1. monoclinic KNi$_{2}$(SeO$_{4}$)$_{2}$(OH)·H$_{2}$O (Cm, No. 8): HSE calculated bandgap energy 4.7 eV
2. C16H11ClOSe (P-1): r2SCAN+rVV10 calculated bandgap energy 3.0 eV
3. monoclinic Sr$_{2}$MnTaO$_{6}$ (P2$_{1}$/c, No. 14): HSE calculated bandgap energy 2.5 eV
4. monoclinic Na$_{2}$PmYS$_{4}$ (P2/m, No. 10): HSE (remark: 4f levels left out) calculated bandgap energy 3.1 eV
5. rhombohedral Rb$_{2}$TlVI$_{6}$ (R$\bar{3}$, No. 148): r2SCAN+U+rVV10 calculated bandgap energy 1.0 eV
6. monoclinic Ca$_{3}$CeTh$_{2}$P$_{6}$ (C2/m, No. 12): HSE calculated bandgap energy 0.9 eV
7. tetragonal CuMgInF$_{6}$ (P4$_{2}$nm, No. 102): HSE calculated bandgap energy 1.6 eV
8. hexagonal Y$_{6}$GaSn$_{2}$ (P$\bar{6}$2m, No. 189): r²SCAN calculated bandgap energy 0.0 eV